Calculated properties

1. titanium vanadium oxide TiV3O6 in R3, No. 146, +1% (0001) biaxial strain: MACE-MPA-0 (machine-learned potential) energy relative to the unstrained cell 1.909 meV/atom, mean in-plane stress, positive in tension 2.837 GPa
2. Br2Cd3Cl2F2 in Fmmm, No. 69, ε_[010] = +1%, uniaxial: revPBE+D3 energy relative to the unstrained cell 0.301 meV/atom, uniaxial stress, positive in tension 0.309 GPa
3. intermetallic NbMoRuCo in Pmmm, No. 47, -1.2% (001) biaxial strain: DFT-PBE (remark: doubtful) energy relative to the unstrained cell 3.212 meV/atom
4. ordered InTe0.5Se0.5 in P-6m2, No. 187, +4.5% (0001) biaxial strain: r²SCAN+D3(BJ) energy relative to the unstrained cell 26.70 meV/atom, mean in-plane stress, positive in tension 2.711 GPa
5. WMoS4, sheet, -0.75% biaxial strain in its plane: PET-OMAD-S (machine-learned potential) energy relative to the unstrained cell 1.689 meV/atom, mean in-plane stress, positive in tension -1.274 N/m
6. ordered Ta0.5Nb0.5N in Pm, No. 6, ε_[100] = +1%, uniaxial: PET-OMat-S (machine-learned potential) energy relative to the unstrained cell 1.452 meV/atom, uniaxial stress, positive in tension 3.885 GPa
7. ordered Mg0.5Zn0.5O in Pmc2_1, No. 26, ε_[100] = -2%, uniaxial: PET-OMat-S+D3(BJ) (machine-learned potential) energy relative to the unstrained cell 2.015 meV/atom, uniaxial stress, positive in tension -2.721 GPa
8. SnGe3Se3Te in Pm, -1.5% biaxial strain in the (001) plane: rev-vdW-DF2 (remark: doubtful) energy relative to the unstrained cell 2.911 meV/atom